DFT results

crystal & symmetry & case & theory & heat of formation [eV per atom] & experiment \\
\hline
tetragonal LaNa2Se & P4/nmm & - & DFT-PBEsol & -0.91 & - \\
monoclinic RuAlO3 & P2_1/c & - & DFT (r2SCAN) & -2.12 & - \\
orthorhombic barium vanadium sulfide (BaVS3) & Cmcm & - & r2SCAN+rVV10 & -1.65 & - \\
monoclinic HfPd2O5 & P2/m & - & DFT (r2SCAN) & -1.67 & - \\
ZrTi5V2Mn4C2 & I-4m2 & - & DFT (r2SCAN) & -0.39 & - \\
rhombohedral SnZr2MgO6 & R-3 & - & r2SCAN+rVV10 & -3.04 & - \\
orthorhombic RuAu2O5 & Cmmm & - & DFT (r2SCAN) & -0.50 & - \\
ThScAu2InSn & P3m1 & - & DFT (r2SCAN) & -0.71 & - \\
monoclinic RuZnAg2O4 & C2/m & - & DFT (r2SCAN) & -0.69 & - \\
TaSi & Cmme & - & DFT (r2SCAN) & -0.22 & - \\
Sc2AlN3 & P3m1 & no spin & DFT (r2SCAN) & -1.92 & - \\
monoclinic Sn2Sc2O5 & C2/c & - & r2SCAN+rVV10 & -2.76 & - \\
cubic magnesium dimolybdate (MgMo2O7) & Pa-3 & - & DFT (r2SCAN) & -2.31 & - \\
monoclinic AlMnF7 & P2_1/c & - & r2SCAN+U & -3.07 & - \\
triclinic TiCrSrO6 & P-1 & treated as non-magnetic & DFT (r2SCAN) & -2.75 & - \\
rhombohedral Ru3MnZr8O2 & R-3m & - & DFT (r2SCAN) & -1.13 & - \\
cubic GeV2O4 & Fd-3m & - & r2SCAN+U & -2.13 & - \\
Co3Zn4 & R-3m & - & DFT (r2SCAN) & 0.04 & - \\
tetragonal Zn3Sb2As4 & I4_122 & - & r2SCAN+rVV10 & -0.06 & - \\
monoclinic Sn2ScSbS6 & P2_1/c & - & HSE06+D3 & -0.89 & - \\
tetragonal GaNiSbS4 & P4_122 & - & r2SCAN+rVV10 & -0.46 & - \\
orthorhombic Sc4AsTe3 & Cmmm & - & DFT (r2SCAN) & -1.40 & - \\
AlAsO4 & C2221 & - & hybrid DFT (HSE06) & -2.09 & AlAsO4 (P3121): formation enthalpy = -1431.1 kJ/mol (298.15 K) \\
rhombohedral Ta7Zr2Sc2C9 & R-3m & - & DFT (r2SCAN) & -0.82 & - \\
orthorhombic ZnY2SrO5 & Pna2_1 & - & DFT (r2SCAN) & -3.15 & - \\
Fe2Be15Al2 & R-3m & - & DFT (r2SCAN) & -0.12 & - \\
orthorhombic Sc2Mg2O5 & Cmcm & - & DFT (r2SCAN) & -3.39 & - \\
trigonal Cu3SF & P31c & - & HSE06+D3 & -0.57 & - \\
monoclinic Ga2Mg6O9 & C2/m & treated as non-magnetic & DFT (r2SCAN) & -2.71 & - \\
orthorhombic TiGe5 & Cmcm & - & DFT (r2SCAN) & -0.02 & - \\
monoclinic Fe3MnF10 & P2/c & - & r2SCAN+U & -2.65 & - \\
AgAlTe2 & I-42d & - & r2SCAN+rVV10 & -0.40 & - \\